First-principles data

- monoclinic YSc₄InN₆ (Cm): PET-OMAD-S+D3(BJ) (machine-learned potential) (remark: without LO-TO splitting) top zone-centre optical mode 607 1/cm